First-principles data

r2SCAN predicts that Al substituting for Sn in Zr3SnN [Cmcm] (1 in 6) has a density of states within about 0.4 eV of the Fermi level of 0.473 states/eV per atom.

PBEsol gives the (100) surface of perovskite CrInO3 (5.4-Å-thick slab) (remark: not the ground state) a work function of 4.7 eV.

MS0 gives Pt4ThLaSi4 [#65] (remark: doubtful: it relaxed to a cell whose proportions differ from the given one's by over 8%) a density of states within about 0.4 eV of the Fermi level of 0.445 states/eV per atom and an energy of mixing from ThPt2Si2 and LaPt2Si2 in the I4/mmm structure of -3.098 meV/atom.

HSE03+SOC predicts that the (10-11) surface of ScYO3 [#148] (4.5-Å-thick slab) has a theoretical smallest direct gap of 3.810 eV.

rMGGAC gives the (100) surface of Ru2Mg2P [#127] (12.0-Å-thick slab) a work function of 3.4 eV.

LDA predicts that CrV3 [#12] has a theoretical band gap of 0.0 eV.

rev-vdW-DF2 gives a two-dimensional crystal of BiSbTe3 [#11] (2-layer-thick film) a cleavage energy of 0.3 J/m².

LAK gives GaCdPd10As2 [#47] (remark: doubtful: the average over energy may be far from the value at the Fermi level itself, and can even change the other way) a density of states within about 0.4 eV of the Fermi level of 0.272 states/eV per atom.

N12 gives Ga3V5 [#119] a density of states within about 0.2 eV of the Fermi level of 0.699 states/eV per atom.

r2SCAN predicts that Ge substituting for As in ZnIn2SnAs4 [I-42m] (1 in 16) has a substitution energy of 1.3 eV.

r2SCAN gives the (110) surface of Ni5Sc4Sr [#123] (6.8-Å-thick slab) a theoretical band gap of 0.0 eV.

r2SCAN predicts that Np4SO3 [#221] has a largest spin moment on one atom of 3.845 μB.

vdW-DF3-opt2 gives the (110) surface of In2Sc2YN5 [#139] (7.0-Å-thick slab) an electron affinity of 3.8 eV.

optPBE-vdW gives the (010) surface of double perovskite La2LiSbO6 (11.5-Å-thick slab) an ionization potential of 5.9 eV.

rVV10 gives a two-dimensional crystal of Pt2HfSe3Te3 [#8] (2-layer-thick film) an electron affinity of 4.8 eV.

PET-MAD-S 1.6 (machine-learned potential) gives Cd4ZnSe4S [#82] a formation energy of -0.8 eV per atom.